Computed values

[DFT (r2SCAN)] NaMnCl3 (space group R-3), (0001) surface, 12.3 Å film (remark: doubtful: the result may have an error that comes from the set-up or the analysis): maximum site-projected spin moment = 4.558 μB
[optB86b-vdW] AgBrCl (space group Cm), two-dimensional crystal, layer count 4 (remark: doubtful): vacuum work function = 6.41 eV
[hybrid DFT (HSE06)] ordered Cd0.75Hg0.25As2 (space group C222) (remark: doubtful: it includes the strain energy of another functional's geometry): formation energy from the elements = -0.12 eV atom⁻¹
[DFT (r2SCAN)] MgCuAs (space group P6_3mc), (10-10) facet, d_slab = 14.2 Å: surface energy σ = 1.15 J/m²
[DFT (r2SCAN)] IrAl3 (space group P6_3/mmc), Hf on the Ir site (Hf_{Ir}), 5.56% Hf doping: a-axis lattice constant = 4.285 Å, cell parameter along the c axis = 7.806 Å, mean dopant-site bond length (CN = 11) = 2.691 Å, volume change per atom = 1.501 %
[DFT (PBEsol)] Sc2CuS (space group Cmcm), (110) facet, d_slab = 10.5 Å: vacuum work function = 3.05 eV
[N12] PbSnTe2, slab model of the (11-20) surface, ~9 Å slab cut parallel to {110} of the cubic parent structure, with S occupying the outermost Te sites: IP = 4.15 eV
[hybrid DFT (HSE06)] HgInPSe (space group R3m), (11-20) facet, d_slab = 10.5 Å: avg. NN distance r_NN = 2.528 Å, film thickness (nucleus to nucleus) = 8.942 Å, minimum atomic pair distance r_min = 2.449 Å
[DFT (PBEsol)] ordered In0.25Ga0.75Sb (space group Pmm2), neutral antisite Ga on the Sb sublattice (Ga_{Sb}) (next to 4 Ga), 32-atom host supercell, chemical potentials taken from the elemental phases: formation enthalpy = 1.10 eV
[r²SCAN+D3(BJ)] Sc4Te3SeCl4 (space group Fmm2): alloy formation enthalpy from the Pmmn parent compounds ScSeCl and ScTeCl = 10.71 meV/atom
[vdW-DF2] CdGa2GeO6 (space group C2/c), (001) facet, d_slab = 10.5 Å: IP = 7.41 eV
[r²SCAN+rVV10] LiRaFeF6 (space group P312) (remark: doubtful): hole effective mass (harmonic mean over directions) = 5.388 mₑ
[DFT (r2SCAN)] ZnPb2SnSe2S2 (space group P2_1/m) (remark: doubtful: it includes the strain energy of another functional's geometry): formation energy from the elements = -0.58 eV atom⁻¹
[optB86b-vdW] 1T-ZrTe2 (space group P-3m1), Re on the Zr site (Re_{Zr}), substituted fraction x = 1/9 (remark: doubtful): total magnetization of the cell = 1.41 μB
[r²SCAN+D3(BJ)] ordered Hf0.5Zr0.5TaTe4 (space group P-3m1), neutral Ta vacancy (V_{Ta}), 36 atoms/cell: average DOS within approximately ±0.4 eV of the Fermi level = 0.433 states/eV per atom
[GW (G0W0@HSE06)] CsZn4P3 (space group P4/mmm): computed maximum bandgap in the neighbourhood of the Fermi energy = 1.152 eV, computed HOMO-LUMO gap = 1.152 eV
[DFT (r2SCAN)] β-TiCu3, (100) facet, d_slab = 6.4 Å: average DOS within approximately ±0.2 eV of the Fermi level = 0.970 states/eV per atom
[hybrid DFT (HSE06)] FePt2, slab model of the (10-10) surface, ~13 Å thick, outermost Fe replaced by Ru: magnetization M = 1.29 μB per atom
[optPBE-vdW] TlAuSe (space group C2/m), Bi on the Se site (Bi_{Se}), substituted fraction x = 1/12: average DOS within approximately ±0.4 eV of the Fermi level = 0.130 states/eV per atom
[DFT (PBEsol)] CoNi8 (space group I4/mmm), Al on the Ni site (Al_{Ni}) (next to 1 Co and 11 Ni), substituted fraction x = 1/24: average DOS within approximately ±0.4 eV of the Fermi level = 1.339 states/eV per atom, spin polarization P close to the Fermi level = -61.39 %, total magnetization of the cell = 17.34 μB, maximum site-projected spin moment = 1.770 μB
[hybrid DFT (HSE06)] Ta6WC7 (space group P-1), neutral C vacancy (V_{C}) (site 2 of 4), 42 atoms/cell: average DOS within approximately ±0.4 eV of the Fermi level = 0.273 states/eV per atom
[DFT (PBEsol)] LaZnHfAs3 (space group P21/m), neutral La vacancy, 24-atom cell, from the pure elements: formation enthalpy = 5.24 eV
[DFT (PBEsol)] TaFePt2 (space group I4/mmm): cell volume per atom = 14.5 Å^3/atom
[vdW-DF-cx] AgCu (space group R-3m), (11-20) facet, d_slab = 4.1 Å: average DOS within approximately ±0.2 eV of the Fermi level = 0.280 states/eV per atom